Calculated properties

At the WC level, chalcopyrite zinc silicon nitride shows an effective mass of electrons of 0.37 mₑ.
According to PBEsol, SnCa$_{3}$F$_{2}$ (Cmcm) has a mean atomic volume of 22.3 A^3/atom.